Computed values

Q: What does ωB97X-D3(BJ) give for gaseous Ru(allyl)Br(CO)3 (name: (allyl)bromotricarbonylruthenium)?
A: The Ru partial atomic charge (Hirshfeld) is 0.32 e, the Hirshfeld charge of the allyl group is -0.03 e, the Br partial atomic charge (Hirshfeld) is -0.32 e, the minimum Hirshfeld charge on a single CO ligand is -0.01 e and the most positive stockholder (Hirshfeld) charge on a single carbon monoxide ligand is 0.03 e.